Computed values

Calculations on Ag₂SbGaTe₄ [Ama2] with PBEsol yield a calculated VBM–CBM gap of 0.00 eV. With GAM, we obtain for Co₇RuTa₄ [P2/m] (-1.2% biaxial strain parallel to (001)) a calculated VBM–CBM gap of 0.00 eV. With HSE06, we obtain for Ru₃Al₂NiPt₄ [Amm2] (using the Pt₄NiAl₂Co₃ cell parameters) a calculated VBM–CBM gap of 0.00 eV. Calculations on dolomite-type CdMgC₂O₆ with B1WC yield a calculated VBM–CBM gap of 5.33 eV. With r²SCAN+SOC, we obtain for Nb₆ZrC₂N₅ [Imm2] a calculated VBM–CBM gap of 0.00 eV. With LDA, we obtain for TiPt₃TeSe₇ [Cm] (+1.6% biaxial strain parallel to (001)) a calculated VBM–CBM gap of 0.00 eV. Calculations on Ca2ScAgS4 [P2/m] with WC yield a calculated VBM–CBM gap of 0.50 eV. Experimentally, SnS (orthorhombic, Pnma) has a band gap of 1.08 eV (single crystal, 300 K, indirect, optical absorption). Calculations on tin monosulfide [P6₃/mmc] with mBEEF yield a calculated VBM–CBM gap of 0.00 eV. Calculations on Al₃GaIn₃P₇ [R3m] (-2% biaxial strain parallel to (0001)) with HSE06 yield a calculated VBM–CBM gap of 1.73 eV. With evGW@r²SCAN, we obtain for SnCl₂F [I4/mmm] (using the PbCl₂F cell parameters) a calculated VBM–CBM gap of 4.50 eV. With M05-2X, we obtain for Be2Pb2SSe3 [P3m1] a calculated VBM–CBM gap of 2.73 eV. Calculations on Hf₅C₄O [R3̄m] (using the Ti₅C₄O cell parameters) with LDA yield a calculated VBM–CBM gap of 0.00 eV. With HSE12s, we obtain for BiNb₂S₆ [C2/m] (-1.5% biaxial strain parallel to (001)) a calculated VBM–CBM gap of 0.00 eV. With r2SCAN, we obtain for Pb₃PdSr [I4mm] a calculated VBM–CBM gap of 0.00 eV. Calculations on Hg₃ZnSTe₃ [Pmm2] with HSE12s yield a calculated VBM–CBM gap of 0.30 eV. Calculations on CF₃I [Cmce] with rVV10 (remark: doubtful: this method may have relaxed the cell to another structure than the given one) yield a calculated VBM–CBM gap of 3.14 eV.